First-principles data

tetragonal Ba2TaS4 [I4/mmm, #139] by r2SCAN+rVV10 → Ta NQCC (absolute value) 344 MHz, highest Ta NQR frequency 73.8 MHz
orthorhombic LaCoB3O7 [Cmme, #67] by r2SCAN+U → elastic stiffness C44 106 GPa, elastic stiffness C55 87.0 GPa, elastic stiffness C66 118 GPa